transition-state theory on rev-vdW-DF2//r2SCAN+rVV10 (no better than guessing on published processes) gives the initial uptake of MoCl5 after the inhibitor butanal (100 Pa; a full layer wherever it stays) on bare Mo(110) vs. a-TiO2 (4.1 OH/nm²) (precursor at 10 Pa) (remark: this method missed its lab check on sticking probabilities; first steps on ideal surfaces, not a film's selectivity; one patch of a glass that a learned potential made; the limits are for a further step that takes 1 s or no time; this approach missed its lab check on selectivity; uptake on Mo(110) is rough; uptake on TiO2 is rough) a lower bound on the uptake rate on Mo(110) relative to that on TiO2 at 400 °C, as log10 of -9.1, a lower bound on the uptake rate on Mo(110) relative to that on TiO2 at 550 °C, as log10 of -10.6, a maximum log10 ratio of uptake rates, Mo(110) over TiO2, at 400 °C (upper bound) of -4.2 and a maximum log10 ratio of uptake rates, Mo(110) over TiO2, at 550 °C (upper bound) of -3.3.